Within HSE06-D3(BJ)//r2SCAN+rVV10 with a ωB97M-V cluster correction, the reaction O-H* + O-Cu(dmap)* → (O)2Cu* + Hdmap (later ligand exchange; following O-H* + Cu(dmap)2 → O-Cu(dmap)* + Hdmap; the grafted Cu is bonded to one O of the surface; dmap = 1-dimethylamino-2-propoxo) on a-SiO2 surface, OH coverage 4.1 nm⁻² (slab model with a 1.45 nm² lateral cell) (remark: r2SCAN+rVV10 missed its lab check on barriers; may be largely strain; one patch of a glass that a learned potential made) is found to have an Ea (relative to the path's starting point) of 0.28 eV, an energy barrier of the reverse surface reaction, from adsorbed products of 0.50 eV and an overall activation energy, largest rise from any state to a later one, with desorption included of 3.01 eV.